{"formula": "Cs3UF8", "sg": "No. 186", "xc": "r²SCAN+U", "formation energy per atom [eV atom⁻¹]": -3.5}
{"formula": "ScMg2Rh", "sg": "No. 139", "xc": "r2SCAN meta-GGA", "formation energy per atom [eV atom⁻¹]": -0.5}
{"formula": "NaMnRhSe3", "sg": "No. 63", "xc": "r2SCAN meta-GGA", "formation energy per atom [eV atom⁻¹]": -0.8}
{"formula": "CsBe2P3O10", "sg": "No. 15", "xc": "r2SCAN meta-GGA", "formation energy per atom [eV atom⁻¹]": -2.6}